Computed values

HSE06 on r2SCAN+rVV10 geometries predicts that wurtzite ZnO with Mg on 41.7% of the cation sites (stress-free, one quasi-random Zn28Mg20O48 cell) (remark: this method missed its lab check) has a theoretical bandgap (counting any defect levels) of 3.51 eV.
transition-state theory on optB88-vdW//r2SCAN+rVV10 (no better than guessing on published processes) gives the initial uptake of HfCl4 after the inhibitor acetic acid (100 Pa; a full layer wherever it stays) on clean Mo(110) surface versus an a-SiO2 surface with 4.1 OH groups per nm² (precursor at 10 Pa) (remark: r2SCAN+rVV10 missed its lab check on sticking probabilities; first steps on ideal surfaces, not a film's selectivity; one patch of a glass that a learned potential made; the limits are for a further step that takes 1 s or no time; the slab has a lower form; this approach missed its lab check on selectivity; uptake on SiO2 may be too low) a minimum log10 ratio of the uptake rate on Mo(110) to that on SiO2 at 150 °C of 0.0 and an upper limit of the log10 uptake-rate ratio Mo(110)/SiO2 at 150 °C of 2.3.
r2SCAN meta-GGA predicts that an O vacancy holding one H (charge 0; as H on metal; the missing O was bonded to 3 In and 1 Ga; nearest metals Ga at 1.7 Å, In at 2.0 Å, In at 2.3 Å, In at 2.5 Å and Ga at 3.4 Å) in InGaZnO4 in the amorphous phase (remark: not checked against measurements; a learned potential made the glass; this form is never the stable one in HSE06) has an overall ESR hyperfine broadening from In, Ga and H nuclei (standard deviation σ) of 46.5 mT, a standard deviation σ of the entire In, Ga and H hyperfine pattern in ESR after removing the nucleus with the largest contribution of 35.4 mT and a PR_spin (fraction of cell, ≈170 atoms) of 0.052.
CCSD(T)//PBE0-D3(BJ) gives the gas-phase reaction InF3(OH2) → InF3 + H2O a bond dissociation enthalpy at 298 K of 95.0 kJ/mol.
optB88-vdW//r2SCAN+rVV10 gives the reaction O-H* + HfCp(NMe2)3 → O-Hf(C5H5)(NMe2)2* + HNMe2 (HfCp(NMe2)3 = (cyclopentadienyl)tris(dimethylamido)hafnium) at a full inhibitor layer of butylphosphonic acid (bound by BuPO3H2 + OH* → PC4H10O3* + H2O; 3.4 per nm²), less one molecule per cell, on non-crystalline SiO2 with 4.1 surface OH groups per square nanometer (1.45 nm² cell) (remark: not checked against measurements; a spectator ligand has slipped on or left its metal; one patch of a glass that a learned potential made; the slab has a lower form) a saddle-point energy relative to the isolated reactants of -0.37 eV, an energy barrier with respect to the adsorbed state of 1.04 eV, a shift of the transition-state energy by the inhibitor, inhibited less uninhibited surface, each at its best site of 1.54 eV, an energy of the adsorbed products relative to the separated reactants of -0.64 eV and a reaction energy from the separated reactants to the separated products of -0.65 eV.
HSE06 on r2SCAN geometries predicts that an O atom (bonded to 1 In and 3 Zn; 2.98 Å from the defect) at an O vacancy (charge +2; the missing O was bonded to 4 Zn; nearest metals Zn at 2.0 Å, Zn at 2.1 Å, Zn at 2.2 Å, Zn at 2.8 Å and Zn at 3.3 Å) in amorphous In-Ga-Zn oxide (In:Ga:Zn = 1:1:4) (remark: such values missed their lab check; a learned potential made the glass) has an oxygen-17 quadrupolar coupling C_Q of 2.83 MHz.
r2SCAN meta-GGA predicts that the 11 O atoms (those within 4 Å of the defect) at an O vacancy (charge +2; the missing O was bonded to 2 In, 1 Ga and 1 Zn; nearest metals Zn at 1.9 Å, Ga at 2.0 Å, In at 2.4 Å, In at 2.6 Å and Ga at 3.3 Å) in amorphous mixed oxide of indium, gallium and zinc in the atomic proportions 2:1:2 (remark: not checked against measurements; a learned potential made the glass; without the cell's charged background, about 0.2 eV higher per unit of positive charge) has an average defect-induced change in the initial-state O 1s binding energy of the same atoms of 0.23 eV.
PBEsol (partly with r2SCAN force constants) + T-matrix and Boltzmann transport gives interstitial Fe in alpha-Ga2O3 (space group R-3c) (charge +2, 4 unpaired electrons, no free-carrier scattering, averaged over directions) (remark: the same calculation in r2SCAN missed its lab check on dopants that give free carriers; the defect's scattering is probably a little low; leaves out scattering by the defect's spin or reorientation) a defect concentration giving Δκ_L/κ_L,0 = −10% at room temperature of 2.8e+19 cm^-3 and a defect concentration giving Δκ_L/κ_L,0 = −50% at room temperature of 5e+20 cm^-3.
HSE06 on r2SCAN geometries predicts that an O atom (bonded to 2 In and 1 Zn at 1.87 to 2.12 Å) in amorphous mixed oxide of indium, gallium and zinc in the atomic proportions 4:2:3 (defect-free, quenched sample 6) (remark: such values missed their lab check; a learned potential made the glass) has an oxygen-17 quadrupolar coupling C_Q of 4.93 MHz.
rev-vdW-DF2//r2SCAN+rVV10 gives HCOOH adsorbed on a free sheet of graphene (coverage 0.77 per nm², intact) an E_ads (negative for stable adsorption) of -0.22 eV.
RPBE//r2SCAN+rVV10 predicts that the reaction C3H8(g) → CH(CH3)2* + H* (dissociative adsorption) at two neighbouring atoms of a step's edge (bare C and bare C) on 4H-SiC(0001) with single-bilayer steps and hydrogen passivation everywhere but the reaction site (2.62 nm² cell) (remark: not checked against measurements) has an E_ads before reaction (negative = bound) of 0.16 eV and a reaction energy relative to the separated reactants of -1.07 eV.
PBEsol (partly with r2SCAN force constants) + T-matrix and Boltzmann transport gives gallium-site calcium in ZB GaAs (charge -1, no free-carrier scattering, 1e20 defects/cm³) (remark: the same calculation in r2SCAN missed its lab check on dopants that give free carriers; the defect's scattering is probably a little low; from a small supercell, whose images affect the defect strongly) a mode-averaged phonon-defect scattering rate at 0.5 THz with only the interatomic force constants (IFCs) perturbed of 0.41 ns⁻¹, a mode-averaged phonon-defect scattering rate at 1 THz with only the interatomic force constants (IFCs) perturbed of 200 ns⁻¹, a mode-averaged phonon-defect scattering rate at 1.5 THz with only the interatomic force constants (IFCs) perturbed of 55 ns⁻¹, a mode-averaged phonon-defect scattering rate at 2 THz with only the interatomic force constants (IFCs) perturbed of 85 ns⁻¹, a mode-averaged phonon-defect scattering rate at 3 THz with only the interatomic force constants (IFCs) perturbed of 55 ns⁻¹ and a mode-averaged phonon-defect scattering rate at 4 THz with only the interatomic force constants (IFCs) perturbed of 6.6 ns⁻¹.
rev-vdW-DF2 predicts that Al_Pd in Pd(100) (site depth 3.9 Å) has a height of Al relative to the top atomic plane of the clean surface of -3.88 angstrom, an Al displacement from the ideal lattice site of 0.00 angstrom, a shortest Al–Pd distance of 2.72 angstrom, a Bader charge on Al of 1.82 e and a max. host atom displacement of 0.05 angstrom.
RPBE-D3//r2SCAN+rVV10 gives SiH2(NEt2)2 adsorbed on β-Si3N4(0001) with 6.0 F and 6.0 NH per nm² (coverage 0.67 per nm², intact) (remark: not checked against measurements) an E_ads (negative for stable adsorption) of -0.67 eV.
HSE06-D3(BJ)//r2SCAN+rVV10 gives the reaction O-H* + MoO2Cl2 → O-MoO2Cl* + HCl (first ligand exchange) on GaN(0001), with OH on three in four of the top Ga atoms and H2O on the rest (1.05 nm² cell) (remark: r2SCAN+rVV10 missed its lab check on barriers; a higher saddle may lie on the way; a lower path may exist; other bonds change too; the polar slab has an unscreened field) an activation energy with respect to the adsorbed reactant of 1.73 eV, an energy of the transition state above the separated reactants of 0.38 eV, an activation energy of the reverse reaction starting from the adsorbed products of 1.14 eV and an energetic span δE, max(E_j − E_i) with state j after state i, desorption included of 1.73 eV.
r2SCAN+rVV10 gives wurtzite AlN with 8.33% Zn and 8.33% Ti on the cation sublattice ((0001) film at +3% biaxial strain, one quasi-random Al40Zn4Ti4N48 cell, single domain) (remark: not checked against measurements) a stiffness coefficient C11 of 326 GPa, a stiffness coefficient C12 of 107 GPa, a stiffness coefficient C13 of 112 GPa, a stiffness coefficient C33 of 243 GPa and a stiffness coefficient C44 of 121 GPa.